Simulation summary

amorphous Al2O3 sandwiched between two W(110) electrodes, Al atom (bonded to 3 O at 1.82 to 1.95 Å and 4 W at 2.71 to 3.21 Å; 2.2 Å into the amorphous Al2O3 from the electrode's outer plane) in a stack by PBEsol ΔSCF on r2SCAN geometries (remark: atoms' shifts narrowly missed their lab check; one small model of the interface; the stack has a lower, rebuilt form; the shift's zero is unsure by a few tenths of an eV; the frozen core made Al's shifts 12% off in test molecules) -> Al 2p binding energy shift relative to the average in amorphous Al2O3 at 3 to 5.5 Å from the metal -1.66 eV, initial-state Al 2p CLS relative to the average line 3 to 5.5 Å into the amorphous Al2O3 from the metal -0.67 eV, ΔBE(Al 2p) from final-state screening (vs. a-Al2O3 average at 3–5.5 Å from the metal) -0.99 eV
electron-induced dipolar dissociation (DD) of an isolated BCl molecule into B⁺ and Cl⁻ by PBE0-D3(BJ)//ωB97X-D3(BJ) (remark: not checked against measurements) -> reaction threshold energy from thermochemistry at 0 K 10.37 eV
BN(C(CH3)(NCH3))(CH3)* on Ru(0001) by r2SCAN+rVV10//rev-vdW-DF2 (remark: the same calculation in rev-vdW-DF2 missed its lab check) -> formation energy with BH3(g), NH3(g), CH4(g) and H2(g) as reference species 1.05 eV
the gas-phase dissociation TaCl3I → TaCl3 + I by r2SCAN-D4//ωB97X-D3(BJ) (remark: not checked against measurements; includes a large, rough spin-orbit shift; a ground state's spin is unsure) -> bond strength (BDE, 0 K) 3.00 eV
amorphous gallium-zinc oxide (2:1 Ga:Zn), Ga atom (bonded to 5 O; 2.75 Å from the defect) at interstitial H (charge +1; as a hydroxyl; nearest metals Ga at 2.4 Å, Zn at 2.5 Å, Zn at 2.5 Å, Ga at 2.7 Å and Ga at 2.8 Å) by LAK on r2SCAN geometries (remark: such values missed their lab check; a learned potential made the glass) -> C_Q (e²qQ/h) of ⁷¹Ga -15.2 MHz
Zr(MeCp) adsorbed on Si-terminated ZrSi2(021) (axes c < a < b) by rev-vdW-DF2 -> nearest surface Si distance from adsorbate Zr 2.65 Å, shortest bond from adsorbate Zr to surface Zr 3.14 Å, d_max(Zr-C) within the adsorbate 2.52 Å, longest C-C bond length in the adsorbate 1.50 Å
SiHI3(a) → SiI3(a) + H(a) on the Si-terminated (110) face of Mo3Si by r2SCAN+rVV10//rev-vdW-DF2 (remark: the same calculation in rev-vdW-DF2 missed its lab check; it probably has a faster way to split; only an estimate, as no saddle converged) -> activation energy from the adsorbed reactant 1.09 eV, saddle-point energy with respect to the gaseous reactant -1.13 eV
bare α-Al2O3(0001), C atom (bonded to H and 2 C; one of 5 alike) of intact adsorbed aniline, coverage 0.73 per nm² by r2SCAN ΔSCF on r2SCAN+rVV10 geometries -> C 1s XPS binding energy referred to the vacuum level of the surface before adsorption and calibrated to a single measured peak 290.72 eV
first transition state in the aqueous cleavage of the Si-O bond of Si(OH)2-O in the ring Si(OH)2O(Si(OH)2O) (a cluster model of strained SiO2) by F⁻, 3 further explicit waters, etchant at 1 mol/L, associative path; at this point: Si-F forms by B3LYP-D4/C-PCM -> distance between the central Si and the leaving O 1.685 Å, absolute value of the imaginary frequency 123 cm-1, forming Si–F bond distance 2.570 Å, forming bond–leaving group bond angle 81 degrees
amorphous SiO2 film surface with an areal OH density of 4.1/nm², (cyclopentadienyl)tris(dimethylamido)hafnium adsorbed on a full inhibitor layer of bis(dimethylamino)dimethylsilane (bound by SiMe2(NMe2)2 + H* → SiC4H12N* + C2H7N; 2.1 per nm²), 1.45 nm² surface unit cell, gas-phase pressure of 10 Pa by transition-state theory on ωB97M-V//r2SCAN+rVV10 (remark: not checked against measurements; one patch of a glass that a learned potential made; the slab has a lower form; with estimated vibrations) -> log10 θeq of the intact molecule at 250 °C, neglecting reactions -7.2
one Na atom on free-standing monolayer 1H-MoS2 with two neighbouring empty S columns, at the transition state for passing through by r2SCAN+rVV10 -> E_def(sheet) 1.89 eV
an isolated pair of neutral Be and Ta atoms, lowest electronic state found, spin-unrestricted by scalar-relativistic r2SCAN -> 2M_S at R = 0.45 Å 1, 2M_S at R = 0.5 Å 1, 2M_S at R = 0.6 Å 1, 2M_S at R = 0.7 Å 1, 2M_S at R = 0.8 Å 1, 2M_S at R = 0.9 Å 1